[r²SCAN+U] MgV3O8 (space group P21/c): K_0 = 104 GPa